r2SCAN run on cubic IrRhZnAl (P4̄3m) finished: heat of formation = -0.77 eV/atom